Simulation summary

[B3LYP-D4/C-PCM] first-formed intermediate in the aqueous reaction of H₃PO₄ with the GaP model cluster Ga(OH)₂(H₂O)-PH₂ that cleaves the gallium–phosphorus bond, 2 further explicit waters, etchant at 1 mol/L, a path on which the metal first binds the new group; at this point: with the bond whole and a new group other than water on the metal: length of the Ga–P bond to the leaving group = 2.320 Å